DFT results

With DFT (LDA), we obtain for CdClI (P2$_1$/m) a hole conductivity effective mass (directional harmonic mean) of 0.730 m0.
With rVV10, we obtain for C$_{14}$H$_{18}$Ag$_2$Cl$_4$N$_2$ (C2/m) ((001) in-plane biaxial strain of +3%, no out-of-plane cell relaxation) (remark: doubtful) a hole conductivity effective mass (directional harmonic mean) of 3.118 m0.